First-principles data

According to r²SCAN, Sc2MgAg (P4/mmm) has a unscreened plasma energy of free electrons of 2.96 eV, a least unscreened plasma energy over polarisations of 2.22 eV, a lowest plasmon of 11.59 eV, a plasmonic quality −ε1/ε2 at 633 nm of 0.22, a sunlight absorbed by an opaque piece of 42 % and a daylight through a 10 nm film of 35 %.
According to r²SCAN, RuV$_{3}$Zr$_{2}$ (P6$_{3}$/mmc) has a unscreened plasma energy of free electrons of 2.84 eV, a least unscreened plasma energy over polarisations of 2.74 eV, a lowest plasmon of 9.81 eV, a plasmonic quality −ε1/ε2 at 633 nm of 0.19, a sunlight absorbed by an opaque piece of 37 % and a daylight through a 10 nm film of 17 %.
At the r²SCAN level, BNi$_{4}$Pd$_{2}$Sc$_{2}$ (P4/mmm) shows a unscreened plasma energy of free electrons of 2.76 eV, a least unscreened plasma energy over polarisations of 1.84 eV, a lowest plasmon of 13.22 eV, a plasmonic quality −ε1/ε2 at 633 nm of 0.01, a sunlight absorbed by an opaque piece of 41 % and a daylight through a 10 nm film of 19 %.
According to r²SCAN, La$_{3}$Rh$_{4}$Sn$_{4}$ (Immm) has a unscreened plasma energy of free electrons of 3.50 eV, a least unscreened plasma energy over polarisations of 3.05 eV, a lowest plasmon of 13.00 eV, a sunlight absorbed by an opaque piece of 45 %, a daylight through a 10 nm film of 25 % and a width of hyperbolic range of 0.00 eV.
At the r²SCAN level, Al$_{2}$Au$_{5}$Cu$_{5}$ (C2/m) shows a unscreened plasma energy of free electrons of 7.00 eV, a least unscreened plasma energy over polarisations of 6.88 eV, a plasmonic quality −ε1/ε2 at 633 nm of 2.0, a sunlight absorbed by an opaque piece of 22 %, a daylight through a 10 nm film of 44 % and a width of hyperbolic range of 0.00 eV.
At the r²SCAN level, HfIr$_{2}$Si$_{2}$ (I4/mmm) shows a unscreened plasma energy of free electrons of 5.23 eV, a least unscreened plasma energy over polarisations of 4.59 eV, a lowest plasmon of 19.65 eV, a plasmonic quality −ε1/ε2 at 633 nm of 0.04, a sunlight absorbed by an opaque piece of 45 % and a daylight through a 10 nm film of 31 %.
According to r²SCAN+rVV10, La6SbS5 (C2/m) has a unscreened plasma energy of free electrons of 3.60 eV, a least unscreened plasma energy over polarisations of 3.34 eV, a lowest plasmon of 1.93 eV, a width of clear window above plasmon of 0.00 eV, a sunlight absorbed by an opaque piece of 48 % and a daylight through a 10 nm film of 74 %.
At the r²SCAN level, Al$_{7}$Ca$_{2}$Mg$_{12}$ (P$\bar{3}$) shows a unscreened plasma energy of free electrons of 5.09 eV, a least unscreened plasma energy over polarisations of 4.41 eV, a lowest plasmon of 12.20 eV, a plasmonic quality −ε1/ε2 at 633 nm of 0.75, a sunlight absorbed by an opaque piece of 25 % and a daylight through a 10 nm film of 13 %.
According to r²SCAN, Al$_{5}$Ca$_{2}$ (C2/m) has a unscreened plasma energy of free electrons of 4.39 eV, a least unscreened plasma energy over polarisations of 3.40 eV, a lowest plasmon of 13.02 eV, a plasmonic quality −ε1/ε2 at 633 nm of 0.10, a sunlight absorbed by an opaque piece of 37 % and a daylight through a 10 nm film of 16 %.
At the r²SCAN level, Nb$_{2}$Pt$_{6}$Rh (C2/m) shows a unscreened plasma energy of free electrons of 3.27 eV, a least unscreened plasma energy over polarisations of 2.96 eV, a sunlight absorbed by an opaque piece of 36 %, a daylight through a 10 nm film of 14 %, a width of hyperbolic range of 0.00 eV and a mean interband ε2 from 800 to 2500 nm of 59.
At the r²SCAN level, CaRu$_{4}$Sn$_{6}$ (I$\bar{4}$2m) shows a unscreened plasma energy of free electrons of 1.16 eV, a least unscreened plasma energy over polarisations of 1.07 eV, a lowest plasmon of 14.58 eV, a sunlight absorbed by an opaque piece of 54 %, a daylight through a 10 nm film of 27 % and a width of hyperbolic range of 0.00 eV.
At the r²SCAN level, Al$_{16}$La$_{4}$Ni$_{3}$ (P4/mmm) shows a unscreened plasma energy of free electrons of 2.89 eV, a least unscreened plasma energy over polarisations of 1.82 eV, a lowest plasmon of 14.56 eV, a sunlight absorbed by an opaque piece of 41 %, a daylight through a 10 nm film of 15 % and a width of hyperbolic range of 0.00 eV.
At the r²SCAN level, Ca$_{2}$In$_{3}$Pd (Pmm2) shows a unscreened plasma energy of free electrons of 5.18 eV, a least unscreened plasma energy over polarisations of 3.84 eV, a lowest plasmon of 10.89 eV, a plasmonic quality −ε1/ε2 at 633 nm of 0.29, a sunlight absorbed by an opaque piece of 37 % and a daylight through a 10 nm film of 28 %.
At the r²SCAN+rVV10 level, AsBi$_{2}$SeY$_{4}$ (P2/m) shows a unscreened plasma energy of free electrons of 3.46 eV, a least unscreened plasma energy over polarisations of 3.33 eV, a lowest plasmon of 15.61 eV, a sunlight absorbed by an opaque piece of 62 %, a daylight through a 10 nm film of 42 % and a width of hyperbolic range of 0.00 eV.
At the r²SCAN level, BiPdS (P2$_{1}$3) shows a unscreened plasma energy of free electrons of 2.46 eV, a lowest plasmon of 17.99 eV, a sunlight absorbed by an opaque piece of 49 %, a daylight through a 10 nm film of 27 % and a mean interband ε2 from 800 to 2500 nm of 29.
According to r²SCAN, CMn2Zn (R3m) has a unscreened plasma energy of free electrons of 3.35 eV, a least unscreened plasma energy over polarisations of 2.49 eV, a lowest plasmon of 13.38 eV, a sunlight absorbed by an opaque piece of 45 %, a daylight through a 10 nm film of 27 % and a width of hyperbolic range of 0.00 eV.
According to r²SCAN, AgOSc$_{3}$ (I4/mcm) has a unscreened plasma energy of free electrons of 1.78 eV, a least unscreened plasma energy over polarisations of 1.56 eV, a lowest plasmon of 8.56 eV, a sunlight absorbed by an opaque piece of 52 %, a daylight through a 10 nm film of 32 % and a width of hyperbolic range of 0.00 eV.
At the r²SCAN level, HfNiP (P63/mmc) shows a unscreened plasma energy of free electrons of 4.06 eV, a lowest plasmon of 20.25 eV, a sunlight absorbed by an opaque piece of 52 %, a daylight through a 10 nm film of 32 %, a width of hyperbolic range of 0.00 eV and a mean interband ε2 from 800 to 2500 nm of 20.
At the r²SCAN level, Ag$_{2}$AuSn$_{2}$ (P$\bar{1}$) shows a unscreened plasma energy of free electrons of 6.36 eV, a least unscreened plasma energy over polarisations of 5.43 eV, a lowest plasmon of 10.60 eV, a plasmonic quality −ε1/ε2 at 633 nm of 0.81, a sunlight absorbed by an opaque piece of 27 % and a daylight through a 10 nm film of 24 %.
At the r²SCAN level, NiP$_{4}$W$_{3}$ (Pm) shows a unscreened plasma energy of free electrons of 2.57 eV, a least unscreened plasma energy over polarisations of 2.20 eV, a lowest plasmon of 22.83 eV, a sunlight absorbed by an opaque piece of 48 %, a daylight through a 10 nm film of 22 % and a width of hyperbolic range of 0.00 eV.
At the r²SCAN level, Ga$_{2}$MgSr$_{2}$ (C2/m) shows a unscreened plasma energy of free electrons of 2.80 eV, a least unscreened plasma energy over polarisations of 2.14 eV, a lowest plasmon of 10.93 eV, a plasmonic quality −ε1/ε2 at 633 nm of 0.12, a sunlight absorbed by an opaque piece of 45 % and a daylight through a 10 nm film of 30 %.
According to r²SCAN, AuRh$_{2}$Si$_{4}$ (R$\bar{3}$m) has a unscreened plasma energy of free electrons of 6.33 eV, a least unscreened plasma energy over polarisations of 4.42 eV, a lowest plasmon of 18.91 eV, a plasmonic quality −ε1/ε2 at 633 nm of 0.26, a sunlight absorbed by an opaque piece of 39 % and a daylight through a 10 nm film of 39 %.
According to r²SCAN, Hf3CuO (Cmcm) has a unscreened plasma energy of free electrons of 3.53 eV, a least unscreened plasma energy over polarisations of 2.51 eV, a lowest plasmon of 15.14 eV, a sunlight absorbed by an opaque piece of 47 %, a daylight through a 10 nm film of 26 % and a width of hyperbolic range of 0.00 eV.
At the r²SCAN level, La2ScIn3 (P4/mmm) shows a unscreened plasma energy of free electrons of 3.18 eV, a least unscreened plasma energy over polarisations of 2.50 eV, a lowest plasmon of 11.86 eV, a plasmonic quality −ε1/ε2 at 633 nm of 0.20, a sunlight absorbed by an opaque piece of 41 % and a daylight through a 10 nm film of 24 %.
At the r²SCAN level, Nb$_{2}$SnTi (P4/mmm) shows a unscreened plasma energy of free electrons of 4.15 eV, a least unscreened plasma energy over polarisations of 3.89 eV, a lowest plasmon of 18.36 eV, a sunlight absorbed by an opaque piece of 39 %, a daylight through a 10 nm film of 16 % and a width of hyperbolic range of 0.00 eV.
At the r²SCAN+rVV10 level, Laves phase Bi$_{2}$K shows a unscreened plasma energy of free electrons of 6.66 eV, a lowest plasmon of 3.82 eV, a width of clear window above plasmon of 0.00 eV, a plasmonic quality −ε1/ε2 at 633 nm of 5.2, a sunlight absorbed by an opaque piece of 12 % and a daylight through a 10 nm film of 56 %.
According to r²SCAN, AgBiPt (F$\bar{4}$3m) has a unscreened plasma energy of free electrons of 6.16 eV, a lowest plasmon of 11.47 eV, a plasmonic quality −ε1/ε2 at 633 nm of 0.35, a sunlight absorbed by an opaque piece of 39 %, a daylight through a 10 nm film of 40 % and a mean interband ε2 from 800 to 2500 nm of 22.
At the r²SCAN level, Cu$_{3}$PdZn (C2/m) shows a unscreened plasma energy of free electrons of 7.57 eV, a least unscreened plasma energy over polarisations of 6.88 eV, a lowest plasmon of 11.95 eV, a plasmonic quality −ε1/ε2 at 633 nm of 1.3, a sunlight absorbed by an opaque piece of 23 % and a daylight through a 10 nm film of 37 %.
At the r²SCAN level, Zr3Cu3Al2 (P63/mcm) shows a unscreened plasma energy of free electrons of 2.53 eV, a least unscreened plasma energy over polarisations of 2.02 eV, a lowest plasmon of 15.82 eV, a sunlight absorbed by an opaque piece of 41 %, a daylight through a 10 nm film of 17 % and a width of hyperbolic range of 0.00 eV.
At the r²SCAN level, PdAg4 (C2/m) shows a unscreened plasma energy of free electrons of 7.85 eV, a least unscreened plasma energy over polarisations of 7.78 eV, a plasmonic quality −ε1/ε2 at 633 nm of 1.0, a sunlight absorbed by an opaque piece of 24 %, a daylight through a 10 nm film of 41 % and a width of hyperbolic range of 0.00 eV.
According to r²SCAN, IrLa$_{6}$Pt$_{5}$ (C2/m) has a unscreened plasma energy of free electrons of 4.69 eV, a least unscreened plasma energy over polarisations of 4.59 eV, a lowest plasmon of 1.02 eV, a width of clear window above plasmon of 0.00 eV, a plasmonic quality −ε1/ε2 at 633 nm of 0.31 and a sunlight absorbed by an opaque piece of 47 %.
According to r²SCAN, WCr4Ru (F-43m) has a unscreened plasma energy of free electrons of 3.61 eV, a lowest plasmon of 10.73 eV, a plasmonic quality −ε1/ε2 at 633 nm of 0.27, a sunlight absorbed by an opaque piece of 34 %, a daylight through a 10 nm film of 11 % and a mean interband ε2 from 800 to 2500 nm of 64.